DFT results

Crystal & Case & Method & Remark & ¹⁷O quadrupolar coupling constant C_Q [MHz] \\
\hline
amorphous InGaZnO4 & O atom (bonded to 2 In, 1 Ga and 1 Zn; 3.97 Å from the defect) at interstitial H (charge +1; as a hydroxyl; nearest metals Ga at 2.3 Å, In at 2.5 Å, Zn at 2.5 Å, In at 2.8 Å and In at 3.4 Å) & LAK on r²SCAN geometries & such values missed their lab check; a learned potential made the glass; includes a lasting rearrangement of the glass & 2.07 \\
non-crystalline Ga-Zn oxide of metal composition Ga:Zn = 5:1 & O atom (bonded to 1 Ga and 2 Zn; 3.58 Å from the defect) at an O vacancy (charge 0; the missing O was bonded to 3 Ga and 1 Zn; nearest metals Ga at 1.4 Å, Ga at 1.8 Å, Zn at 2.6 Å, Ga at 2.8 Å and Ga at 3.5 Å) & HSE06 on r²SCAN geometries & such values missed their lab check; a learned potential made the glass; includes a lasting rearrangement of the glass & 5.22 \\